According to mBEEF, the (010) facet of monoclinic lithium orthotantalate in C2/m (6.1 Å thick film) (remark: doubtful: it includes the strain energy of another functional's geometry) has an E_surf of 0.98 J/m².

According to PET-OMAD-S (machine-learned potential), the (110) facet of tetragonal LaScZn2 in P4/mmm (9.7 Å thick film) has an E_surf of 0.91 J/m².

At the PET-OMat-S (machine-learned potential) level, the (101) facet of tetragonal NNbZr in P4/nmm (9.1 Å thick film) shows an E_surf of 2.16 J/m².

According to PET-OMat-S (machine-learned potential), the (101) facet of tetragonal Ga4MnRu5 in P4/mmm (11.7 Å thick film) has an E_surf of 2.26 J/m².

At the PBEsol level, the (101) surface of Zr4RuRh in P4/mmm (9.4 Å film) shows an E_surf of 2.12 J/m².

According to WC, the (100) facet of tetragonal AgAuH6Rb2 in I4/mmm (11.7 Å thick film) (remark: doubtful: it includes the strain energy of another functional's geometry) has an E_surf of 0.17 J/m².

At the PET-MAD-S 1.6 (machine-learned potential) level, the (10-10) facet of rhombohedral Mg5Y in R32 (4.8 Å thick film) shows an E_surf of 0.74 J/m².

At the HSE06 level, the (001) surface of KCuS in Pnma (15.5 Å film) shows an E_surf of 0.35 J/m².

According to r2SCAN+D3(BJ), the (101) facet of tetragonal V8W in I4/mmm (11.3 Å thick film) has an E_surf of 3.43 J/m².

According to PBEsol, the (100) facet of orthorhombic CoGeSm in Pnma (10.9 Å thick film) has an E_surf of 1.43 J/m².

At the PBEsol level, the (10-11) surface of 4H-Ag in P63/mmc (4.2 Å film) shows an E_surf of 1.07 J/m². Measurements on Ag (Fm-3m) find a mean surface energy of 1.14 J/m².

According to PBEsol, the (110) facet of orthorhombic HNSr in Cmcm (12.0 Å thick film) has an E_surf of 0.52 J/m².

According to r2SCAN+D3(BJ)-ATM, the (010) facet of orthorhombic P2Sc3 in Pnma (3.7 Å thick film) has an E_surf of 1.80 J/m².

At the r2SCAN level, the (10-10) surface of CaPd2Sn in P63/mmc (7.9 Å film) shows an E_surf of 1.18 J/m².

According to PBEsol, the (110) facet of tetragonal RhTaZr2 in P4/mmm (7.0 Å thick film) has an E_surf of 2.16 J/m².

According to PBEsol, the (101) facet of tetragonal Mg2Pd3Zn in P4/mmm (11.4 Å thick film) has an E_surf of 1.67 J/m².